Calculations on an added Cl atom (bonded to 1 O at 1.65 Å and 1 In at 2.85 Å with an angle of 92°; 2.9 Å into the amorphous InGaZnO4 from the interface) at an O vacancy with added 2 Cl (charge +2; 1.2 Å into the amorphous InGaZnO4 from the interface) in a stack of bilayer of a-Al2O3 on top of a-InGaZnO4 with HSE06 (remark: one small model of the interface; includes a wider rearrangement of the stack) yield a q_Cl (IAO, ground state) of 0.33 e.